First-principles data

* Mg2ZnMoN4 (I-42m), at 300 K: r²SCAN cutoff frequency for 50% of the phonon heat transport 76 1/cm, cutoff frequency for 90% of the phonon heat transport 185 1/cm
* ZnMg₂As₂ (P3m1, No. 156): r²SCAN highest LO frequency of the IR-active modes 317 1/cm